{"formula": "Os2MnCoSn8", "sg": "P42_12, #90", "case": "m/n superlattice, m = 2, n = 2", "xc": "SevenNet-0 (machine-learned potential)", "volume [Å³ per atom]": 20.2}
{"formula": "Hf2OsIn3", "sg": "P6_3/mmc, #194", "xc": "r2SCAN meta-GGA", "density [g/cm³]": 12.43, "mean distance to the nearest neighbour [Å]": 2.880, "lattice constant a [Å]": 5.561, "lattice constant c [Å]": 8.893, "mean distance from In to its 6 nearest neighbours [Å]": 2.771}
{"formula": "Cr3Au", "sg": "Pm-3n", "xc": "SevenNet-0 (machine-learned potential)", "Poisson's ratio (Hill average)": 0.414, "longitudinal speed of sound in a polycrystal [km/s]": 4.589, "transverse speed of sound in a polycrystal [km/s]": 1.758, "elastic Debye temperature [K]": 248.9}
{"formula": "Nb5RuSiGe", "sg": "Pmm2, #25", "case": "m/n superlattice, m = 1, n = 1", "xc": "N12-SX", "density of states within about 0.4 eV of the Fermi level [states/eV per atom]": 0.306}
{"formula": "AgAlS2", "sg": "P3m1, #156", "xc": "r2SCAN meta-GGA", "formation energy [eV per atom]": -0.86}
{"formula": "Mn2SSe2", "case": "sheet", "xc": "r2SCAN meta-GGA", "density of states within about 0.2 eV of the Fermi level [states/eV per atom]": 0.280, "spin polarisation near the Fermi level [%]": 99.99, "largest spin moment on one atom [μB]": 4.014}
{"formula": "In2BrCl", "sg": "P4/mmm, #123", "case": "m/n superlattice, m = 1, n = 1", "xc": "DFT (PBEsol)", "formation energy [eV per atom]": -0.71}
{"formula": "D022 TaAl3", "xc": "rSCAN", "density of states within about 0.4 eV of the Fermi level [states/eV per atom]": 0.164}
{"formula": "purple plague (AuAl2)", "sg": "Fm-3m", "xc": "HSE06 hybrid DFT", "theoretical band gap [eV]": 0.00, "expt.": "band gap = 0 eV (a metal, no gap)"}
{"formula": "MoCo3Ni4", "sg": "I4/mmm", "xc": "EAM (force field)", "elastic constant C44 [GPa]": 109.0, "Poisson's ratio (Hill average)": 0.361, "longitudinal speed of sound in a polycrystal [km/s]": 4.987, "transverse speed of sound in a polycrystal [km/s]": 2.326, "elastic Debye temperature [K]": 345.7}
{"formula": "Co2Cu3Pd3", "sg": "Pmmn, #59", "case": "m/n superlattice, m = 2, n = 2", "xc": "r2SCAN meta-GGA", "formation energy [eV per atom]": 0.02}
{"formula": "BaWNiAs2", "sg": "I-4m2, #119", "xc": "SevenNet-0 (machine-learned potential)", "volume [Å³ per atom]": 21.6}